Formula & Space group & Case & Method & Remark & Result & experiment \\
\hline
CuCa & Cmcm & lattice parameters set to CaAu values & r2SCAN-L & - & density of states within about 0.2 eV of the Fermi level 0.556 states/eV per atom; mean Fermi velocity 5.487 10⁵ m/s & - \\
ZnCdMg2Te4 & I-42m & - & r2SCAN & - & density 4.669 g/cm³; mean distance to the nearest neighbour 2.717 Å; lattice constant a 6.408 Å; lattice constant c 12.76 Å; mean distance from the Te site to its 4 nearest neighbours 2.773 Å & - \\
NbIrSn & F-43m & +0.8% biaxial strain in the (001) plane & r2SCAN & - & energy relative to the unstrained cell 2.129 meV/atom; mean in-plane stress, positive in tension 2.277 GPa & - \\
InAl4P4Sb & R3m & on the lattice of InAl4P4As & HSE06 & - & calculated band gap 0.76 eV & - \\
Ta2HfC2 & C2/m & - & PBEsol & - & volume 13.5 Å³ per atom & - \\
CdTe & - & uniaxial [110] strain of +4.5% & HSE06 & - & calculated band gap 1.36 eV & unstrained CdTe (zinc blende, F-43m): band gap 1.5 eV \\
SAt & P-1 & lattice parameters set to SeAt values & rVV10 & - & lowest optical phonon at the zone centre (negative if imaginary) -44.81 cm⁻¹ & - \\
ScAl2Ga2N5 & R3m & - & LDA & doubtful & mean electron mass 1.07 electron masses & - \\
InYCO & P63mc & - & PBEsol & doubtful & mean electronic relative permittivity 8.312; long-wavelength refractive index (mean over directions) 2.883 & - \\
BiPtBaO6 & P312 & +1% [11-20] uniaxial strain, lateral dimensions fixed & r2SCAN & - & mean distance to the nearest neighbour 2.072 Å; shortest distance from Ba to its first shell of neighbours 2.691 Å; longest distance from Ba to its first shell of neighbours 2.704 Å & - \\
SnMo2C & P-6m2 & lattice parameters set to Mo2GaC values & HSE06 & - & density of states within about 0.2 eV of the Fermi level 0.577 states/eV per atom; mean Fermi velocity 5.515 10⁵ m/s & - \\
RbCsI2O6 & Pm & - & PBEsol & - & bulk modulus 25 GPa & - \\